Relaxed structures from a DFT study of these cases:
- a 2-atom W cluster on graphene
- a single W adatom on graphene
- a 3-atom W cluster on graphene
- a 4-atom W cluster on graphene
- a 5-atom W cluster on graphene
- a 6-atom W cluster on graphene

They can include metastable forms and reference structures, such as a clean host or a free molecule. Learned potentials proposed many of the starting structures, and made any amorphous part.

A slab (C50W5, net moment 1 μB), relaxed in r2SCAN+rVV10:
55
Lattice="12.2745 0 0 6.1372 10.63 0 0 0 18.5" pbc="T T F"
C 9.835 0 1.848
C 15.969 9.202 1.806
C 7.342 0.005 1.889
C 11.059 0.72 1.928
C 4.917 7.065 1.929
C 4.925 8.491 1.885
C 12.263 8.503 1.941
C 14.718 8.498 1.876
C 13.479 9.209 1.856
C 0.012 0.007 2.01
C 4.9 0 2.029
C 6.123 0.714 2
C 8.588 0.707 1.964
C 6.129 2.136 2.04
C 8.591 2.142 1.979
C 11.052 2.142 1.98
C 7.363 2.84 2.014
C 9.818 2.842 1.981
C 12.272 2.838 2.035
C 4.912 4.253 2.036
C 7.367 4.256 2.024
C 9.821 4.256 2.015
C 12.274 4.256 2.049
C 3.683 4.955 2.024
C 6.137 4.959 2.019
C 8.592 4.961 2.022
C 11.046 4.962 2.035
C 3.691 6.368 1.963
C 6.141 6.374 1.987
C 8.595 6.378 2.029
C 11.046 6.379 2.03
C 13.5 6.374 2.022
C 7.37 7.085 2.017
C 9.817 7.087 2.031
C 12.267 7.082 2.001
C 14.729 7.074 1.96
C 7.38 8.496 2.045
C 9.82 8.504 2.036
C 6.148 9.208 2.004
C 11.037 9.216 1.999
C 2.457 0.001 2.077
C 1.239 0.716 2.07
C 3.678 0.71 2.072
C 1.23 2.128 2.065
C 3.679 2.127 2.074
C 2.454 2.836 2.074
C 4.905 2.836 2.06
C 2.454 4.252 2.055
C 13.5 4.957 2.054
C 8.594 9.21 2.062
W 16.857 9.815 3.924
W 8.161 0.325 4.234
W 14.612 8.643 4.27
W 10.011 1.216 5.388
W 15.961 9.608 6.085

A slab (C50W5, net moment 1 μB), relaxed in r2SCAN+rVV10:
55
Lattice="12.2745 0 0 6.1372 10.63 0 0 0 18.5" pbc="T T F"
C 11.054 0.705 1.848
C 15.96 9.192 1.816
C 15.97 10.617 1.796
C 4.917 8.488 1.897
C 6.151 9.205 1.934
C 6.159 10.626 1.896
C 2.458 0.002 2.006
C 4.903 0.004 2.049
C 1.242 0.713 1.965
C 3.679 0.712 2.023
C 6.116 0.718 2.033
C 8.586 0.717 2.015
C 1.236 2.129 1.984
C 3.682 2.128 2.007
C 6.128 2.129 1.991
C 11.051 2.142 1.961
C 8.581 2.152 1.956
C 2.454 2.836 2.006
C 4.907 2.836 1.997
C 7.361 2.844 1.971
C 9.809 2.848 1.977
C 12.277 2.838 2.007
C 2.456 4.252 2.02
C 4.909 4.254 1.993
C 7.365 4.259 1.993
C 9.817 4.267 2.032
C 3.681 4.956 2
C 6.136 4.961 1.995
C 8.589 4.967 2.028
C 3.684 6.371 1.979
C 6.14 6.374 1.996
C 8.594 6.383 2.049
C 4.91 7.07 1.967
C 7.368 7.084 2.019
C 14.726 7.077 1.999
C 7.381 8.497 2.007
C 14.723 8.487 1.964
C 8.595 9.211 2.028
C 13.496 9.204 2.044
C 13.482 10.628 2.032
C 12.279 4.257 2.056
C 11.046 4.966 2.068
C 13.503 4.959 2.051
C 11.047 6.38 2.088
C 13.502 6.375 2.054
C 9.819 7.088 2.077
C 12.273 7.084 2.087
C 9.822 8.505 2.069
C 12.267 8.498 2.091
C 11.043 9.211 2.077
W 16.991 10.165 3.874
W 14.63 10.581 4.094
W 10.414 2.014 4.49
W 8.361 1.621 5.736
W 10.477 0.421 6.135

A slab (C50W5, net moment 1.5 μB), relaxed in r2SCAN+rVV10:
55
Lattice="12.2745 0 0 6.1372 10.63 0 0 0 18.5" pbc="T T F"
C 14.715 4.256 1.634
C 3.687 4.976 1.638
C 13.49 4.971 1.705
C 13.484 6.402 1.735
C 15.954 6.394 1.714
C 14.718 7.114 1.738
C 3.698 2.109 1.928
C 4.916 2.813 1.931
C 12.255 7.105 1.884
C 12.268 8.506 1.913
C 14.723 8.53 1.89
C 13.503 9.22 1.915
C 7.367 0.003 1.987
C 3.686 0.697 1.993
C 6.139 0.705 1.989
C 8.592 0.707 2.041
C 1.213 2.1 2.01
C 6.146 2.117 1.995
C 2.445 2.832 1.957
C 7.374 2.829 2.048
C 4.916 4.26 1.965
C 6.167 4.961 2.015
C 11.042 6.383 2.005
C 9.821 8.504 2.038
C 11.043 9.212 1.985
C 15.956 9.219 2.014
C 8.592 10.619 2.047
C 11.05 10.626 1.989
C 9.817 0.001 2.062
C 1.223 0.691 2.069
C 11.045 0.703 2.112
C 8.596 2.127 2.083
C 11.04 2.118 2.124
C 9.819 2.833 2.13
C 12.267 2.815 2.084
C 7.382 4.247 2.07
C 9.826 4.255 2.136
C 12.289 4.252 2.114
C 8.601 4.962 2.115
C 11.039 4.971 2.097
C 6.159 6.374 2.09
C 8.598 6.377 2.109
C 4.902 7.073 2.131
C 7.375 7.088 2.126
C 9.82 7.09 2.057
C 7.367 8.503 2.133
C 17.179 8.516 2.108
C 6.131 9.209 2.142
C 8.59 9.21 2.083
C 18.406 10.624 2.118
W 14.829 5.484 3.537
W 2.381 3.033 4.181
W 4.766 4.416 4.189
W 12.74 4.171 4.361
W 4.725 6.643 4.373

A slab (C50W5, net moment 1.1 μB), relaxed in r2SCAN+rVV10:
55
Lattice="12.2745 0 0 6.1372 10.63 0 0 0 18.5" pbc="T T F"
C 8.58 4.952 1.814
C 7.357 2.814 1.928
C 7.351 4.238 1.873
C 9.831 4.247 1.906
C 11.069 4.957 1.882
C 8.578 6.378 1.856
C 11.07 6.382 1.91
C 7.351 7.098 1.925
C 0.001 0.002 2.046
C 2.455 0.004 2.015
C 4.908 0.004 2.025
C 7.364 0.001 2.032
C 1.227 0.709 2.036
C 3.682 0.71 2.022
C 6.137 0.706 2.016
C 8.592 0.705 2.022
C 1.228 2.127 2.035
C 3.679 2.127 2.026
C 6.135 2.122 1.982
C 8.587 2.117 1.97
C 11.05 2.121 2.033
C 2.456 2.835 2.032
C 4.904 2.833 2.009
C 9.821 2.822 1.977
C 12.281 2.83 2.016
C 4.894 4.243 2.03
C 2.456 4.251 2.035
C 12.286 4.252 1.962
C 3.68 4.959 2.05
C 6.125 4.955 1.984
C 13.511 4.964 2.005
C 6.125 6.383 1.996
C 13.512 6.378 2.023
C 9.823 7.086 1.984
C 12.288 7.091 2.001
C 7.362 8.521 1.977
C 9.823 8.519 1.993
C 12.284 8.512 2.038
C 6.139 9.216 2.027
C 8.592 9.222 1.984
C 11.048 9.219 2.022
C 9.82 0 2.05
C 11.047 0.705 2.054
C 15.956 6.38 2.06
C 4.897 7.094 2.051
C 14.733 7.09 2.058
C 14.733 8.505 2.061
C 17.181 8.506 2.05
C 13.504 9.214 2.052
C 15.957 9.214 2.062
W 7.651 5.571 3.896
W 9.917 4.424 4.315
W 10.188 6.739 4.269
W 8.305 7.614 5.373
W 8.507 5.38 6.078

A slab (C50W5, net moment 1.1 μB), relaxed in r2SCAN+rVV10:
55
Lattice="12.2745 0 0 6.1372 10.63 0 0 0 18.5" pbc="T T F"
C 9.834 -0.001 1.844
C 15.97 9.204 1.799
C 7.341 0.005 1.894
C 11.059 0.72 1.926
C 4.918 7.066 1.924
C 4.924 8.49 1.869
C 14.719 8.499 1.889
C 13.48 9.209 1.869
C 0.011 0.006 2.002
C 4.899 0 2.027
C 6.123 0.714 1.998
C 8.588 0.708 1.968
C 6.128 2.135 2.037
C 8.589 2.141 1.984
C 11.049 2.143 1.978
C 7.364 2.841 2.017
C 9.82 2.843 1.98
C 12.273 2.838 2.033
C 4.911 4.253 2.035
C 7.366 4.257 2.024
C 9.82 4.256 2.015
C 3.683 4.957 2.025
C 6.137 4.959 2.017
C 8.592 4.962 2.022
C 11.048 4.962 2.038
C 3.688 6.368 1.966
C 6.14 6.374 1.982
C 8.595 6.378 2.029
C 11.047 6.379 2.038
C 13.5 6.373 2.032
C 7.371 7.085 2.011
C 9.819 7.087 2.036
C 12.268 7.082 2.015
C 14.729 7.074 1.969
C 7.38 8.495 2.035
C 9.819 8.504 2.041
C 12.263 8.503 1.959
C 6.149 9.207 1.988
C 11.039 9.216 2.007
C 2.455 0.001 2.07
C 1.239 0.716 2.062
C 3.678 0.711 2.066
C 1.23 2.128 2.061
C 3.679 2.127 2.07
C 2.454 2.836 2.071
C 4.907 2.836 2.057
C 2.454 4.252 2.056
C 12.273 4.254 2.051
C 13.502 4.957 2.058
C 8.595 9.211 2.058
W 16.871 9.82 3.895
W 8.191 0.349 4.243
W 14.599 8.663 4.284
W 10.061 1.225 5.375
W 15.993 9.617 6.065

A slab (C50W5), relaxed in PBEsol:
55
Lattice="12.294 0 0 6.147 10.6469 0 0 0 18.5294" pbc="T T F"
C 14.73 4.261 1.499
C 3.699 4.99 1.494
C 13.507 4.979 1.627
C 15.982 6.407 1.617
C 13.504 6.413 1.694
C 14.742 7.127 1.691
C 3.703 2.108 1.797
C 2.448 2.831 1.791
C 4.929 2.816 1.794
C 4.932 4.263 1.785
C 3.691 0.693 1.93
C 6.151 0.703 1.942
C 6.16 2.118 1.929
C 12.273 7.114 1.875
C 12.288 8.519 1.9
C 14.75 8.545 1.871
C 13.525 9.234 1.898
C 11.068 10.64 1.942
C 7.381 0.002 1.974
C 1.231 2.106 2.033
C 7.388 2.829 2.047
C 6.165 4.954 2.035
C 11.059 6.395 2.035
C 11.061 9.225 1.976
C 15.979 9.236 2.029
C 8.609 10.633 2.049
C 9.835 0.004 2.108
C 1.231 0.695 2.12
C 8.606 0.709 2.062
C 8.611 2.128 2.119
C 7.389 4.249 2.12
C 12.32 4.273 2.094
C 11.06 4.982 2.145
C 4.892 7.083 2.089
C 9.832 7.101 2.113
C 9.836 8.517 2.066
C 17.201 8.528 2.14
C 8.604 9.222 2.121
C 11.062 0.709 2.201
C 11.058 2.126 2.237
C 9.838 2.834 2.211
C 12.3 2.839 2.217
C 9.841 4.266 2.219
C 8.613 4.967 2.208
C 6.142 6.383 2.227
C 8.607 6.39 2.207
C 7.383 7.103 2.243
C 7.38 8.513 2.214
C 6.138 9.225 2.218
C 6.144 10.64 2.207
W 14.894 5.45 3.42
W 2.445 2.961 3.993
W 4.808 4.317 3.985
W 12.816 4.102 4.246
W 4.835 6.555 4.242

A slab (C50W5, net moment 1 μB), relaxed in rev-vdW-DF2:
55
Lattice="12.3195 0 0 6.1598 10.669 0 0 0 18.5679" pbc="T T F"
C 14.767 4.271 1.642
C 3.701 4.995 1.646
C 13.539 4.988 1.71
C 13.534 6.424 1.731
C 16.014 6.417 1.717
C 14.773 7.14 1.734
C 3.711 2.117 1.927
C 4.934 2.824 1.929
C 12.301 7.13 1.881
C 12.313 8.537 1.907
C 14.778 8.56 1.885
C 13.553 9.253 1.908
C 7.395 0.004 1.982
C 3.699 0.7 1.988
C 6.162 0.707 1.982
C 8.624 0.71 2.041
C 1.219 2.108 2.036
C 6.168 2.126 1.99
C 2.455 2.843 1.969
C 7.402 2.84 2.05
C 4.933 4.275 1.975
C 6.188 4.978 2.039
C 11.082 6.405 2.009
C 9.856 8.535 2.038
C 11.083 9.246 1.98
C 16.015 9.253 2.015
C 8.623 10.658 2.048
C 11.09 10.665 1.981
C 9.854 0.002 2.065
C 1.229 0.694 2.081
C 11.085 0.706 2.125
C 8.628 2.135 2.087
C 11.081 2.127 2.147
C 9.856 2.842 2.144
C 12.314 2.827 2.126
C 7.409 4.262 2.082
C 12.338 4.271 2.143
C 8.633 4.98 2.128
C 11.08 4.991 2.111
C 6.179 6.397 2.126
C 8.629 6.401 2.122
C 7.401 7.114 2.146
C 9.855 7.115 2.061
C 7.394 8.534 2.144
C 17.241 8.548 2.118
C 8.621 9.243 2.085
C 18.474 10.662 2.131
C 9.862 4.272 2.15
C 4.916 7.097 2.152
C 6.153 9.243 2.154
W 14.878 5.516 3.551
W 2.38 3.06 4.204
W 4.777 4.447 4.211
W 12.777 4.209 4.374
W 4.731 6.686 4.382

A slab (C50W5), relaxed in PBEsol:
55
Lattice="12.294 0 0 6.147 10.6469 0 0 0 18.5294" pbc="T T F"
C 8.588 4.961 1.741
C 7.358 4.242 1.816
C 8.593 6.386 1.821
C 6.143 2.123 1.948
C 8.601 2.119 1.943
C 7.368 2.817 1.881
C 9.835 4.259 1.883
C 11.087 4.967 1.901
C 11.091 6.398 1.89
C 9.839 7.098 1.942
C 2.458 0.004 2.032
C 4.916 0.005 2.014
C 7.377 0 2.013
C 3.688 0.711 2.022
C 6.146 0.707 1.993
C 8.605 0.705 2.01
C 3.683 2.129 2.027
C 4.911 2.836 1.993
C 9.833 2.825 1.972
C 12.301 2.833 2.05
C 4.901 4.248 2.03
C 12.303 4.26 2.001
C 6.133 4.962 1.974
C 13.534 4.973 2.033
C 6.136 6.394 2.018
C 13.538 6.388 2.037
C 7.364 7.108 1.958
C 12.311 7.106 1.997
C 7.375 8.534 2.02
C 9.839 8.532 1.986
C 12.306 8.527 2.023
C 8.606 9.237 2.002
C 11.066 9.232 2.009
C 13.529 9.23 2.042
C 0.002 0.003 2.081
C 9.836 0 2.062
C 1.229 0.71 2.064
C 11.065 0.706 2.08
C 1.229 2.13 2.065
C 11.067 2.125 2.057
C 2.46 2.839 2.052
C 2.459 4.258 2.059
C 3.685 4.967 2.068
C 3.688 6.389 2.084
C 4.907 7.106 2.086
C 14.759 7.101 2.073
C 14.758 8.52 2.068
C 17.21 8.519 2.087
C 6.15 9.23 2.069
C 15.984 9.229 2.081
W 7.674 5.507 3.803
W 10.216 6.626 4.148
W 10.013 4.3 4.161
W 8.369 7.451 5.376
W 8.583 5.184 5.954

A slab (C50W5, net moment 0.7 μB), relaxed in rev-vdW-DF2:
55
Lattice="12.3195 0 0 6.1598 10.669 0 0 0 18.5679" pbc="T T F"
C 8.612 4.969 1.831
C 7.385 2.825 1.935
C 7.378 4.252 1.88
C 11.111 4.976 1.916
C 8.61 6.401 1.869
C 11.111 6.404 1.942
C 7.378 7.125 1.926
C 0.001 0.002 2.046
C 2.464 0.004 2.012
C 4.926 0.004 2.025
C 7.391 0.001 2.035
C 1.232 0.712 2.034
C 3.696 0.713 2.02
C 6.16 0.709 2.018
C 8.623 0.707 2.029
C 1.232 2.134 2.037
C 3.692 2.134 2.025
C 6.157 2.129 1.982
C 8.62 2.125 1.982
C 11.091 2.128 2.045
C 2.465 2.845 2.033
C 4.921 2.843 2.008
C 9.857 2.833 2.002
C 12.326 2.84 2.024
C 2.465 4.267 2.039
C 4.912 4.258 2.03
C 9.864 4.265 1.951
C 12.329 4.267 1.98
C 6.146 4.973 1.986
C 13.56 4.982 2.017
C 6.148 6.408 1.993
C 13.562 6.401 2.037
C 9.857 7.11 2.011
C 12.333 7.118 2.02
C 9.859 8.55 2
C 12.329 8.544 2.046
C 7.389 8.552 1.978
C 6.161 9.25 2.027
C 8.625 9.255 1.983
C 11.089 9.252 2.026
C 9.857 0 2.056
C 11.088 0.708 2.058
C 3.693 4.977 2.051
C 16.014 6.403 2.063
C 4.915 7.121 2.051
C 14.788 7.116 2.065
C 14.787 8.537 2.067
C 17.245 8.538 2.052
C 13.554 9.249 2.057
C 16.015 9.248 2.066
W 7.631 5.608 3.898
W 10.192 6.761 4.289
W 9.9 4.444 4.363
W 8.279 7.662 5.374
W 8.458 5.425 6.109

A slab (C50W6), relaxed in r2SCAN+rVV10:
56
Lattice="12.2745 0 0 6.1372 10.63 0 0 0 18.5" pbc="T T F"
C 3.703 2.135 1.741
C 2.475 2.847 1.748
C 4.939 2.844 1.745
C 2.474 4.266 1.741
C 4.934 4.266 1.733
C 3.705 4.982 1.746
C 6.154 4.971 1.834
C 6.16 2.122 1.888
C 7.37 2.831 1.917
C 7.367 4.253 1.896
C 6.139 6.38 1.896
C 15.965 6.401 1.889
C 4.909 7.094 1.917
C 3.698 0.724 2.031
C 6.155 0.71 2.025
C 8.592 0.705 2.032
C 8.588 2.119 1.994
C 9.807 2.825 2.029
C 9.801 4.251 2.031
C 8.583 4.961 1.98
C 13.523 4.967 2.032
C 8.585 6.374 2.001
C 7.361 7.078 1.98
C 14.739 7.102 2.026
C 7.354 8.489 2.031
C 17.176 8.505 1.994
C 6.122 9.207 2.028
C 15.954 9.215 2.032
C 15.95 10.626 2.038
C 11.034 0.701 2.051
C 1.238 2.131 2.095
C 11.017 2.112 2.076
C 12.247 4.255 2.079
C 11.019 4.966 2.057
C 11.035 6.384 2.088
C 13.508 6.396 2.101
C 9.814 7.084 2.064
C 12.268 7.09 2.141
C 9.82 8.491 2.087
C 14.729 8.512 2.07
C 8.582 9.185 2.058
C 11.047 9.205 2.141
C 13.504 9.214 2.117
C 8.581 10.604 2.079
C 11.066 10.626 2.1
C 13.509 10.627 2.07
C 18.385 10.611 2.076
C 1.217 0.687 2.162
C 12.251 2.836 2.163
C 12.273 8.503 2.153
W 3.452 3.41 3.732
W 3.946 0.935 4.192
W 1.393 2.221 4.231
W 13.83 5.075 4.193
W 11.874 3.95 4.285
W 8.131 10.434 4.285

A slab (C50W6), relaxed in r2SCAN+rVV10:
56
Lattice="12.2745 0 0 6.1372 10.63 0 0 0 18.5" pbc="T T F"
C 6.159 2.132 1.82
C 7.386 2.847 1.82
C 6.16 0.703 1.87
C 8.611 0.707 1.928
C 8.604 2.132 1.866
C 11.041 2.129 1.935
C 2.447 2.85 1.934
C 4.923 2.839 1.869
C 9.822 2.839 1.885
C 12.248 2.849 1.925
C 7.37 4.26 1.889
C 9.816 4.257 1.891
C 12.26 4.258 1.927
C 8.592 4.964 1.918
C 11.04 4.968 1.929
C 13.536 10.614 1.931
C 3.682 0.698 2.041
C 11.04 0.707 2.021
C 3.687 2.135 1.957
C 13.476 2.136 2.037
C 4.915 4.277 1.981
C 14.721 4.284 1.96
C 3.685 4.981 2.005
C 6.145 4.973 1.971
C 13.491 4.973 1.984
C 6.136 6.383 2.039
C 8.586 6.377 1.996
C 11.041 6.375 1.988
C 13.502 6.381 2.025
C 15.958 6.388 2.048
C 9.811 7.076 2.018
C 12.278 7.079 2.028
C 14.731 7.085 2.042
C 12.298 8.483 2.041
C 14.74 8.497 2.026
C 13.523 9.194 1.993
C 15.962 9.211 2.043
C 11.06 10.607 2.043
C 15.963 10.624 2.002
C 4.912 7.088 2.07
C 7.362 7.086 2.053
C 4.909 8.502 2.092
C 7.357 8.494 2.125
C 9.793 8.484 2.084
C 6.128 9.209 2.137
C 11.053 9.189 2.115
C 18.382 10.62 2.121
C 1.201 0.716 2.168
C 8.584 9.185 2.151
C 8.581 10.622 2.256
W 6.49 0.784 4.024
W 4.945 2.84 4.062
W 2.449 3.128 4.099
W 3.705 0.679 4.225
W 1.293 1.132 4.346
W 11.433 9.475 4.3

A slab (C50W6), relaxed in r2SCAN+rVV10:
56
Lattice="12.2745 0 0 6.1372 10.63 0 0 0 18.5" pbc="T T F"
C 4.921 8.519 1.625
C 14.71 8.504 1.626
C 15.965 9.229 1.606
C 3.69 6.36 1.683
C 4.92 7.07 1.663
C 14.71 7.084 1.663
C 9.813 0.018 1.841
C 13.489 9.227 1.85
C 7.357 0.014 1.921
C 8.583 0.722 1.921
C 3.677 4.946 1.913
C 6.155 6.375 1.884
C 13.494 6.367 1.914
C 6.153 9.213 1.876
C 11.04 0.71 2.021
C 2.448 4.24 1.99
C 4.906 4.249 2.043
C 13.496 4.947 1.996
C 6.141 4.963 2.034
C 7.38 7.086 1.958
C 12.275 7.082 2.049
C 7.38 8.502 1.962
C 12.276 8.511 2.028
C 6.14 10.626 2.031
C 2.456 -0.001 2.122
C 4.909 0.003 2.104
C 1.23 0.707 2.13
C 3.681 0.709 2.136
C 6.135 0.712 2.054
C 1.226 2.122 2.138
C 3.681 2.125 2.123
C 6.136 2.129 2.105
C 8.59 2.129 2.055
C 11.045 2.13 2.12
C 2.452 2.832 2.098
C 4.907 2.831 2.118
C 7.363 2.838 2.103
C 9.818 2.836 2.107
C 12.272 2.83 2.137
C 12.276 4.25 2.103
C 7.37 4.253 2.11
C 9.821 4.253 2.137
C 8.595 4.961 2.113
C 11.047 4.96 2.132
C 8.597 6.379 2.08
C 11.047 6.375 2.134
C 9.824 7.087 2.127
C 9.824 8.504 2.123
C 8.593 9.21 2.082
C 11.044 9.217 2.113
W 14.424 7.857 3.835
W 16.748 9.224 3.773
W 4.433 6.572 3.892
W 15.252 9.189 5.837
W 15.251 6.752 5.934
W 5.092 7.981 5.881

A slab (C50W6, net moment 3 μB), relaxed in r2SCAN+rVV10:
56
Lattice="12.2745 0 0 6.1372 10.63 0 0 0 18.5" pbc="T T F"
C 3.704 2.134 1.776
C 2.477 2.847 1.792
C 4.941 2.845 1.77
C 2.472 4.266 1.776
C 4.933 4.265 1.762
C 3.707 4.983 1.769
C 6.154 4.97 1.846
C 6.16 2.123 1.894
C 7.371 2.832 1.919
C 7.367 4.253 1.901
C 6.14 6.379 1.901
C 15.965 6.399 1.894
C 4.911 7.093 1.919
C 3.702 0.717 2.012
C 6.156 0.709 2.019
C 8.592 0.705 2.027
C 11.034 0.701 2.047
C 8.587 2.119 1.99
C 9.807 2.825 2.025
C 9.8 4.25 2.023
C 8.583 4.962 1.975
C 11.018 4.968 2.047
C 13.519 4.973 2.013
C 8.585 6.374 1.99
C 7.361 7.079 1.975
C 9.814 7.084 2.046
C 14.739 7.102 2.019
C 7.354 8.488 2.023
C 17.176 8.503 1.99
C 6.122 9.207 2.025
C 8.584 9.184 2.046
C 15.953 9.214 2.027
C 15.949 10.625 2.032
C 1.237 2.132 2.129
C 11.018 2.112 2.074
C 12.247 4.257 2.085
C 11.035 6.384 2.07
C 13.507 6.396 2.082
C 12.269 7.092 2.127
C 9.819 8.491 2.07
C 12.274 8.504 2.14
C 14.729 8.511 2.062
C 11.049 9.205 2.127
C 13.504 9.214 2.105
C 8.583 10.604 2.085
C 11.065 10.625 2.082
C 13.508 10.626 2.062
C 18.385 10.611 2.074
C 1.217 0.686 2.178
C 12.249 2.837 2.178
W 3.431 3.398 3.793
W 3.933 0.936 4.21
W 13.825 5.064 4.211
W 1.365 2.205 4.261
W 11.859 3.945 4.277
W 8.119 10.423 4.277

A slab (C50W6, net moment 3 μB), relaxed in r2SCAN+rVV10:
56
Lattice="12.2745 0 0 6.1372 10.63 0 0 0 18.5" pbc="T T F"
C 6.137 2.151 1.798
C 4.906 2.857 1.785
C 7.368 2.858 1.781
C 4.903 4.284 1.777
C 7.371 4.284 1.773
C 6.137 4.987 1.767
C 6.137 6.397 1.846
C 3.668 4.978 1.898
C 8.606 4.978 1.894
C 8.598 6.383 1.917
C 15.951 6.382 1.919
C 4.91 7.089 1.9
C 7.365 7.089 1.899
C 3.681 2.147 2.025
C 8.594 2.147 2.014
C 9.828 4.269 2.018
C 14.721 4.268 2.022
C 11.051 6.376 2.023
C 13.499 6.375 2.024
C 9.824 7.079 1.987
C 12.275 7.078 2.029
C 14.726 7.079 1.988
C 4.915 8.497 1.973
C 7.359 8.497 1.972
C 9.822 8.489 2.021
C 12.274 8.489 2.044
C 14.727 8.488 2.021
C 6.137 9.205 1.988
C 8.584 9.196 2.021
C 15.965 9.195 2.02
C 6.137 10.624 2.044
C 8.571 10.609 2.047
C 15.977 10.609 2.043
C 1.216 0.701 2.071
C 3.664 0.687 2.091
C 6.137 0.72 2.131
C 8.61 0.687 2.079
C 11.058 0.701 2.067
C 11.055 2.124 2.125
C 13.494 2.124 2.128
C 2.442 2.848 2.088
C 9.832 2.848 2.081
C 12.275 2.833 2.139
C 12.275 4.254 2.105
C 11.054 4.964 2.06
C 13.496 4.964 2.062
C 11.044 9.18 2.072
C 13.505 9.18 2.069
C 11.033 10.609 2.178
C 13.517 10.609 2.174
W 6.14 3.247 3.804
W 3.76 2.45 4.223
W 8.524 2.45 4.211
W 3.747 0.188 4.282
W 8.54 0.187 4.267
W 6.142 0.86 4.264

A slab (C50W6), relaxed in r2SCAN+rVV10:
56
Lattice="12.2745 0 0 6.1372 10.63 0 0 0 18.5" pbc="T T F"
C 11.038 2.109 1.628
C 9.808 2.819 1.648
C 12.293 2.834 1.624
C 12.293 4.254 1.638
C 9.809 4.268 1.664
C 11.039 4.978 1.658
C 1.235 0.695 1.937
C 11.053 0.691 1.858
C 1.239 2.112 1.857
C 8.578 2.124 1.896
C 8.577 4.964 1.895
C 13.511 4.973 1.887
C 11.053 6.394 1.887
C 6.145 10.617 1.936
C 8.588 0.712 2.04
C 2.453 2.829 2.029
C 7.35 2.837 1.976
C 7.35 4.252 1.971
C 14.728 4.257 2.039
C 8.588 6.375 2.039
C 13.508 6.392 1.966
C 9.825 7.09 2.036
C 12.283 7.1 1.96
C 15.963 10.628 2.027
C 4.911 0.001 2.136
C 7.361 0.001 2.127
C 3.683 0.707 2.111
C 6.136 0.71 2.124
C 3.684 2.122 2.12
C 6.136 2.128 2.09
C 4.906 2.835 2.13
C 4.905 4.252 2.131
C 3.683 4.964 2.13
C 6.134 4.959 2.088
C 6.135 6.377 2.119
C 15.956 6.38 2.123
C 4.909 7.086 2.137
C 7.36 7.086 2.118
C 14.728 7.09 2.083
C 4.912 8.502 2.109
C 7.367 8.501 2.112
C 9.823 8.508 2.115
C 12.277 8.507 2.079
C 14.731 8.508 2.123
C 6.14 9.21 2.065
C 8.594 9.209 2.112
C 11.049 9.215 2.115
C 13.504 9.217 2.125
C 15.96 9.209 2.115
C 8.593 10.626 2.065
W 10.295 2.179 3.819
W 12.629 3.52 3.805
W 10.323 4.815 3.873
W 11.821 2.245 5.85
W 9.707 3.46 5.906
W 11.826 4.681 5.896

A slab (C50W6), relaxed in PBEsol:
56
Lattice="12.294 0 0 6.147 10.6469 0 0 0 18.5294" pbc="T T F"
C 3.714 2.142 1.735
C 2.481 2.852 1.736
C 2.483 4.275 1.735
C 4.95 2.851 1.759
C 4.945 4.274 1.755
C 3.715 4.991 1.759
C 6.172 2.124 1.908
C 7.383 2.836 1.929
C 7.381 4.26 1.909
C 6.167 4.98 1.852
C 6.151 6.391 1.909
C 15.99 6.412 1.908
C 4.918 7.105 1.929
C 3.701 0.728 2.028
C 8.604 0.705 2.039
C 11.049 0.701 2.027
C 1.236 2.134 2.044
C 8.6 2.122 1.997
C 11.033 2.113 2.05
C 9.821 2.829 2.02
C 9.817 4.256 2.032
C 12.266 4.262 2.04
C 8.599 4.97 1.989
C 13.546 4.97 2.028
C 8.6 6.385 2.009
C 7.374 7.091 1.989
C 7.364 8.503 2.032
C 17.202 8.517 1.997
C 6.131 9.221 2.02
C 15.977 9.228 2.039
C 8.595 10.621 2.04
C 15.972 10.641 2.033
C 18.411 10.628 2.05
C 1.217 0.689 2.126
C 6.164 0.713 2.053
C 12.269 2.839 2.126
C 11.038 4.973 2.055
C 11.053 6.395 2.098
C 13.53 6.404 2.138
C 9.831 7.096 2.074
C 14.764 7.111 2.053
C 9.836 8.504 2.098
C 14.752 8.524 2.093
C 8.597 9.203 2.055
C 13.524 9.228 2.142
C 11.082 10.644 2.138
C 13.529 10.643 2.093
C 12.285 7.101 2.16
C 12.29 8.515 2.175
C 11.062 9.218 2.16
W 3.434 3.402 3.708
W 3.931 0.933 4.151
W 1.366 2.208 4.172
W 11.866 3.938 4.211
W 13.838 5.067 4.151
W 8.115 10.436 4.211

A slab (C50W6), relaxed in rev-vdW-DF2:
56
Lattice="12.3195 0 0 6.1598 10.669 0 0 0 18.5679" pbc="T T F"
C 3.72 2.146 1.783
C 2.486 2.858 1.805
C 4.956 2.854 1.764
C 2.487 4.282 1.784
C 4.95 4.281 1.751
C 3.718 5 1.765
C 6.177 4.989 1.834
C 6.183 2.129 1.898
C 7.398 2.841 1.913
C 7.395 4.268 1.89
C 6.162 6.404 1.89
C 16.023 6.424 1.898
C 4.927 7.12 1.913
C 6.177 0.712 2.037
C 8.623 0.707 2.023
C 11.074 0.703 2.041
C 8.621 2.126 1.984
C 9.844 2.835 2.018
C 9.839 4.266 2.019
C 8.616 4.979 1.967
C 8.617 6.398 1.987
C 7.389 7.106 1.967
C 14.793 7.127 2.037
C 7.381 8.522 2.019
C 17.239 8.537 1.984
C 6.145 9.241 2.018
C 16.011 9.248 2.023
C 16.007 10.664 2.025
C 3.709 0.733 2.1
C 1.241 2.139 2.136
C 11.059 2.119 2.071
C 12.291 4.269 2.104
C 11.061 4.984 2.058
C 13.577 4.979 2.1
C 11.076 6.408 2.084
C 13.558 6.421 2.136
C 9.852 7.11 2.054
C 12.313 7.116 2.143
C 9.855 8.522 2.084
C 12.316 8.533 2.149
C 14.783 8.542 2.069
C 8.615 9.221 2.058
C 11.087 9.239 2.143
C 13.552 9.247 2.117
C 8.611 10.643 2.104
C 11.108 10.665 2.136
C 13.557 10.665 2.069
C 18.452 10.652 2.07
C 1.219 0.688 2.173
C 12.293 2.846 2.174
W 3.448 3.413 3.815
W 3.945 0.939 4.247
W 13.874 5.08 4.247
W 1.379 2.218 4.285
W 11.896 3.952 4.312
W 8.139 10.459 4.312
